Q: What does hybrid DFT (HSE06) give for substitutional defect Ti_Mo in an unsupported 2H-MoS<sub>2</sub> sheet one monolayer thick (remark: such sites, shapes and spins missed their lab check)?
A: The Q<sub>B</sub>(Ti) at q = -1 is 1.71 e, the spin magnetic moment per supercell, charge state -2 is 0.0 μ_B, the Ti–S bond length to the nearest neighbor (q = -2) is 2.39 Å and the Q<sub>B</sub>(Ti) at q = -2 is 1.70 e.

Task: estimate the r2SCAN+rVV10 result for Ti on Mo's site in 2H-MoTe2 (P63/mmc).
Answer: Bader charge of the Ti atom in charge state -1 1.39 e and Bader charge of the Ti atom in charge state -2 1.37 e

Task: estimate the hybrid DFT (HSE06) result for Ti_W + H adatom pair in a suspended 2H-WSe<sub>2</sub> monolayer (remark: the same atoms are lower as another defect; such sites, shapes and spins missed their lab check).
Answer: Q<sub>B</sub>(Ti) at q = 0 1.56 e, H–Se bond length to the nearest neighbor (q = 0) 1.61 Å, Q<sub>B</sub>(H) at q = 0 -0.08 e, spin magnetic moment per supercell, charge state -1 0.0 μ_B, Ti–H bond length to the nearest neighbor (q = -1) 1.87 Å and Q<sub>B</sub>(Ti) at q = -1 1.55 e

Q: What does DFT (r2SCAN) give for a titanium atom occupying an yttrium lattice site in YAG (Y<sub>3</sub>Al<sub>5</sub>O<sub>12</sub>)?
A: The Bader charge of the Ti atom in charge state +1 is 2.35 e, the Bader charge of the Ti atom in charge state 0 is 2.04 e and the Bader charge of the Ti atom in charge state -1 is 1.60 e.